DFT results

V2FePt9 (P4/mmm) was studied in r2SCAN+rVV10, where its calculated bandgap equals 0.00 eV.
Ti2Pd3NiGe3 (Amm2) (+1.5% biaxial strain in the (001) plane) was studied in PBEsol, where its V/N equals 15.1 Å^3/atom.
Within PBEsol, Ga3AlBAs5 (R3m) is found to have a V/N of 20.9 Å^3/atom.
Within CHGNet 0.3.0 (machine-learned potential), VMn2Si (P4/mmm) (-1.5% biaxial strain in the (001) plane) (remark: doubtful: it relaxed to a cell whose proportions differ from the given one's by over 8%) is found to have a V/N of 11.4 Å^3/atom.